First-principles data

HfFe₄P₂ [P4₂/mnm, No. 136], (1 1 0) face; r2SCAN meta-GGA; γ_surf 1.91 J/m²
Ni3CoO4 [I4/mmm], (100) surface; r2SCAN meta-GGA; γ_surf 1.08 J/m²
Mg₃IrO₆ [R3, No. 146], (10-14) face; r2SCAN meta-GGA (remark: may be polar); γ_surf 1.39 J/m²
Mn₃PdP₄ [P2₁/m, No. 11], (1 0 0) face; r2SCAN meta-GGA; γ_surf 1.30 J/m²
MgAl₂Se₄ [Pm, No. 6], (1 0 -1) face; r2SCAN meta-GGA; γ_surf 0.40 J/m²
Sn₂TeS [R-3m, No. 166], (10-14) face; r2SCAN+rVV10; γ_surf 0.29 J/m²
Rb4Pd2O(AsO4)2 [P42/m], (120) surface; r2SCAN+rVV10 (remark: perhaps lowered by a distortion); γ_surf 0.31 J/m²
NaFeO₂ [Pna2₁, No. 33], (2 1 0) face; r2SCAN meta-GGA; γ_surf 1.13 J/m²
Sc3N [P6322], (0001) surface; r2SCAN meta-GGA; γ_surf 1.28 J/m²
Mn₂Fe₅GaN₈ [I4/mmm, No. 139], (1 1 0) face; r2SCAN meta-GGA; γ_surf 0.91 J/m²
Cu3CdAs4 [I-42m], (101) surface; r2SCAN+rVV10 (remark: perhaps lowered by a distortion); γ_surf 0.22 J/m²
In2GeSe4 [C2/m], (201) surface; r2SCAN+rVV10; γ_surf 0.32 J/m²
hieratite (K₂SiF₆), (1 1 1) face; r2SCAN meta-GGA; γ_surf 0.15 J/m²
CsPdF₄ [C2/c, No. 15], (1 1 1) face; r2SCAN meta-GGA (remark: may be polar); γ_surf 0.32 J/m²
Cs₂AuBi [Cmcm, No. 63], (1 0 0) face; r2SCAN meta-GGA; γ_surf 0.14 J/m²
Cs4CI3 [R-3m], (0001) surface; r2SCAN meta-GGA; γ_surf 0.15 J/m²
α-Al₂O₃ [R-3c, No. 167], (11-23) face; r2SCAN meta-GGA; γ_surf 2.16 J/m²; vs measured: Al2O3 (R-3c): mean surface energy 1 J/m² (from equilibrium with liquid nickel, sessile drop)
Ba4Mn2TaSbO11F [I4mm], (101) surface; r2SCAN meta-GGA; γ_surf 1.13 J/m²
LiBaCuGeSe4 [I-4], (100) surface; r2SCAN+rVV10; γ_surf 0.45 J/m²
cubic CaTiO₃ [Pm-3m, No. 221], (1 1 0) face; r2SCAN meta-GGA; γ_surf 0.91 J/m²
Cr₂GeN [Cmcm, No. 63], (0 2 3) face; r2SCAN meta-GGA; γ_surf 1.23 J/m²
Fe₆SiB [P2₁/m, No. 11], (2 1 0) face; r2SCAN meta-GGA; γ_surf 2.23 J/m²
Re₃HSe₄ [Cmcm, No. 63], (1 0 0) face; r2SCAN+rVV10 (remark: may be polar); γ_surf 0.54 J/m²
YMn₂Si₂ [I4/mmm, No. 139], (1 0 3) face; r2SCAN meta-GGA; γ_surf 1.54 J/m²